When NiSi2 (Fm-3m) (-1.5% biaxial strain in the (001) plane) is calculated with SCAN, the average DOS within approximately ±0.2 eV of the Fermi level is 0.279 states/eV per atom and the average electron speed at the Fermi level is 6.808 10⁵ m/s.